First-principles data

compound & space group & case & method & remark & formation energy E_f [eV] \\
\hline
ordered Si0.5Ge0.375Sn0.125 & Pm, #6 & neutral Si vacancy (VSi) (site 3 of 4), 32-atom supercell, +0.75% in-plane biaxial strain, (100)-oriented in the ordered crystal's frame, pure-element reservoirs & PET-OMat-S (machine-learned potential) & - & 1.36 \\
InN & F-43m & neutral N vacancy, 32-atom cell, N-rich & PET-OMat-S (machine-learned potential) & - & 0.95 \\
ScBiSb2Te6 & - & neutral Te vacancy (VTe) (site 3 of 6) in a sheet, supercell size: 20 atoms, reference: pure elements & PBE & doubtful: it includes the strain energy of another functional's geometry & 1.92 \\
WMo3Se2Te6 & P3m1, #156 & neutral Se antisite on the Te site (SeTe) (site 5 of 6), supercell size: 36 atoms, reference: pure elements & SevenNet-0 (machine-learned potential) & doubtful: it includes the strain energy of another functional's geometry & -0.74 \\
CoPtSi4 & R-3m & neutral Co-on-Pt antisite, 24-atom cell, from the pure elements & PBEsol & - & 0.10 \\
CuAl6 & C2/m, #12 & neutral Cu vacancy (VCu), Al-rich limit, 35-atom supercell & PBE & doubtful: it includes the strain energy of another functional's geometry & 0.60 \\
Mg2SnGeO6 & R3, #146 & neutral Mg vacancy (VMg) (site 1 of 2), supercell size: 40 atoms, reference: pure elements & PBEsol & - & 8.98 \\
MgAlB4 & Immm, #71 & neutral B vacancy (VB), supercell size: 24 atoms, reference: pure elements & PET-OMAD-S (machine-learned potential) & - & 2.39 \\
2H-tungsten diselenide & - & neutral Se vacancy (VSe), W-rich limit, 24-atom supercell & PBE+D3(BJ) & - & 2.38 \\
ordered ZnS0.75Se0.25 & P3m1, #156 & neutral S vacancy (VS) (site 3 of 3), supercell size: 32 atoms, reference: pure elements & r2SCAN & - & 4.23 \\
WMoS3Se & P3m1 & neutral Se vacancy, 24-atom cell, from the pure elements & PBE & doubtful: it includes the strain energy of another functional's geometry & 2.12 \\
AlB2-type zirconium diboride & - & neutral N interstitial (N_i), B-rich limit, 24-atom supercell & LDA & doubtful: it includes the strain energy of another functional's geometry & 2.37 \\